Computed values

Mg2ZrAg2Ga2 [C2/m, monoclinic] by GGA-PBEsol -> reflectance at 589 nm 51.55 %, refractive index at 193 nm 0.821, extinction coefficient at 193 nm 1.809